compound, symmetry, case, theory, result, experimental value
cerium vanadium carbide Ce2V2C3, C2/m, -, r2SCAN, formation energy -0.5 eV atom⁻¹, -
lead mercury bromide PbHgBr3, C2/m, -, HSE06, computed E_g 2.6 eV, -
Y5Ga3 intermetallic, P63/mcm, -, r2SCAN, spin polarization of the current (negative for minority spin) -4 %; lowest plasma frequency ω_p along any direction 1.45 eV; largest plasma energy ħω_p along any direction 2.17 eV; ρλ product 33.8 10⁻¹⁶ Ω m²; ρ_0λ along the optimal transport axis 21.7 10⁻¹⁶ Ω m²; ρ × λ (worst-case axis) 47.0 10⁻¹⁶ Ω m², -
In3AlSe5S, Pm, -, "at 0 K, r2SCAN+rVV10", maximum clamped Pockels coefficient r^S 10.70 pm/V; maximum clamped electro-optic figure of merit n³r 190.0 pm/V; maximum clamped electro-optic figure of merit n³r/ε (ε along the field) 22.09 pm/V, -
lutetium nickel osmium silicide LuNiOsSi2, I-4m2, -, r2SCAN, net spin moment 0.0 μB per atom, -
Pr2CoGaO6, R-3, temperature: 300, Boltzmann equation in r2SCAN+U, "κ_l,avg at T = 300 K from r²SCAN+U 3.15 W m⁻¹ K⁻¹; smallest principal value of the lattice thermal conductivity tensor at 300 K from the Boltzmann transport equation with r²SCAN+U 2.84 W m⁻¹ K⁻¹; lattice thermal conductivity anisotropy κ_max/κ_min at 300 K (r2SCAN+U, BTE) 1.33; mean phonon Γ/ω (r2SCAN+U, 300 K) 3.2 %; coherence fraction κ_C/κ_L at 300 K (r2SCAN+U, BTE) 13 %", -
cadmium sulfide, P63/mmc, -, HSE06+D3, computed minimum direct band gap 2.38 eV; ρ 5.15 g/cm^3; signed distance to the hull of all other phases (positive above) 78 meV per atom, "CdS (P63mc): density = 4824 kg/m³; CdS (greenockite, P63mc): band gap = 2.4 eV"
Ca3Rh(CN)3, P63/m, -, r2SCAN, ρ 3.11 g/cm^3; signed distance to the hull of all other phases (positive above) 40 meV per atom; E_coh 5.61 eV atom⁻¹, -
CsAs4F13, I-4, -, r2SCAN, ρ 3.70 g/cm^3; signed distance to the hull of all other phases (positive above) -19 meV per atom; E_coh 3.71 eV atom⁻¹, -
GaSiS, R-3m, -, r2SCAN, effective mass of electrons 0.26 m0, -
barium iodide BaI4, P21, -, HSE06, computed E_g 2.3 eV, -
Ba3Al4Si, P63mc, -, r2SCAN, net spin moment 0.0 μB per atom, -
RbNaI2, R-3m, -, DD-RSH-CAM with spin-orbit coupling, computed E_g 5.9 eV, -
Na2PtC2, P-3m1, -, r2SCAN+rVV10, formation energy -0.1 eV atom⁻¹, -
thallium nickel iridium telluride Tl2Ni3IrTe6, P-3m1, -, r2SCAN+rVV10, ρ 8.94 g/cm^3; signed distance to the hull of all other phases (positive above) 24 meV per atom; E_coh 3.76 eV atom⁻¹; D(E_F) 0.25 per eV per atom, -
K2NiF4-type rubidium tetrafluorozincate, -, -, r2SCAN, high-frequency relative permittivity 2.22, -
Lu2CI2, P-3m1, -, r2SCAN+rVV10, V/N 25 Å^3/atom, -
LiNiZn2, Fm-3m, -, r2SCAN, ρ(300 K) 5 uOhm cm, -
thorium rhodium silicide ThRhSi2, Cmcm, -, PBEsol, V/N 18 Å^3/atom, -
zirconium titanium nickel hydride ZrTiNi2H6, Amm2, -, r2SCAN+rVV10, net spin moment 0.0 μB per atom, -
lanthanum ruthenium iridium silicide LaRu2IrSi2, Cmmm, -, r2SCAN, ρ 9.78 g/cm^3; E_coh 6.31 eV atom⁻¹; D(E_F) 0.495 per eV per atom, -
Ba3Sr2Zn2Ga3Pb, P-6m2, -, r2SCAN, net spin moment 0.0 μB per atom, -
potassium palladium antimonide KPd2Sb2, I4/mmm, -, r2SCAN, ρ 6.84 g/cm^3; signed distance to the hull of all other phases (positive above) 68 meV per atom; E_coh 3.29 eV atom⁻¹; D(E_F) 0.44 per eV per atom, -
K3BaSbTe, Pmmn, -, HSE06, computed minimum direct band gap 1.22 eV, -